Calculated properties

We ran RPBE on r²SCAN+rVV10 geometries on Rh adatom on a free-standing 1T-TiS2 monolayer containing a single top-layer S vacancy (remark: not checked against measurements; a trap on the path costs more to leave) and found that its permeation barrier through the sheet from the upper side, relative to the adsorption site where the atom lands is 1.02 eV and its Eb(bottom→top) through the sheet, referenced to the landing site is 1.54 eV.